Calculated properties

At the hybrid DFT (HSE06) level, Zr2Ag2GaAl in P-6m2 shows a computed E_g of 0.0 eV. At the hybrid DFT (HSE06) level, La2RuAgC in P4/mmm, no. 123 (remark: doubtful: it includes the strain energy of another functional's geometry) shows an E_f of -0.3 eV atom⁻¹. According to hybrid DFT (HSE06), Cr2P2O7 in C2/m, no. 12 (remark: not the ground state) has an E_f of -2.3 eV atom⁻¹. At the PET-MAD-S 1.6 (machine-learned potential) level, Rb2ZnGeSe4 in I-42m, no. 121 shows an incompressibility of 25 GPa. At the rVV10 level, SbOF in P21, no. 4 (remark: without LO-TO splitting) shows a highest optical phonon frequency at Γ of 615 1/cm. According to DFT (PBEsol), ScHfZr3 in Cm, no. 8 (under biaxial strain of +1.6% in the (001) plane) (remark: without LO-TO splitting) has a highest optical phonon frequency at Γ of 193 1/cm. According to DFT (PBEsol), YAu2Si2 in I4/mmm, no. 139 has an average volume per atom of 18 Å³ per atom. At the DFT (LDA) level, LuScTe2BrCl in Pmm2, no. 25 (under biaxial strain of -3% in the (001) plane) shows a strain energy per atom of 19.88 meV atom⁻¹ and an average in-plane stress (σ_xx + σ_yy)/2 (tensile > 0) of -3.652 GPa.